As substituting for Si at the Σ13 (510)[001] symmetric tilt grain boundary in diamond-cubic Si, substituting on the most compressed Si site, charge 0, one solute atom per 1.51 nm² / DFT-r2SCAN (remark: not checked against measurements; a carrier is delocalized, so it depends on the cell's size) / segregation energy relative to a substitutional site in bulk Si (negative = favorable segregation) -0.22 eV